Computed values

adsorbed SiH3OC(CH3)(CHC(CH3)(O)) on Mo(321) by optB88-vdW//rev-vdW-DF2 (remark: the same calculation in rev-vdW-DF2 missed its lab check; a lower, chelated state may have been missed; some starts fell apart, so it may be short-lived) → adsorption energy (negative if bound) -4.04 eV, formation energy (against CH4(g), H2O(g), SiH4(g) and H2(g)) 0.96 eV